r2SCAN (on a learned potential's structures, which DFT didn't relax again where its forces were small, with any size correction from that potential's own relaxations) predicts that Ag3SbS4 [Pmn2_1] (ion: Ag, by: vacancy, directions: 1) has an Ag vacancy migration barrier along the lowest-energy path of 0.39 eV.